gaseous AlC12H33OSi3 in the saturated vapor over solid Al2(C4H11OSi)2(CH2SiMe3)4 (C4H11OSi has SMILES C[Si](C)(C)C[O-], CH2SiMe3 has SMILES C[Si](C)(C)[CH2-]), P-1 molecular solid, 2 f.u. in each primitive cell, hypothetical packing borrowed from the analogous gallium compound by r2SCAN+rVV10//rev-vdW-DF2 (remark: the same calculation in rev-vdW-DF2 missed its lab check on differences between like compounds; melting and decomposition are ignored) -> mole fraction x at the 1 Torr vapor-pressure temperature 8.5e-07
the reaction CH3C(O)2CHC(CH2)O* + O* → CH3C(O)2CC(CH2)O* + OH* on Mo(111) by r2SCAN+rVV10//rev-vdW-DF2 (remark: not checked against measurements) -> reaction energy at infinite separation of the adsorbed species 0.42 eV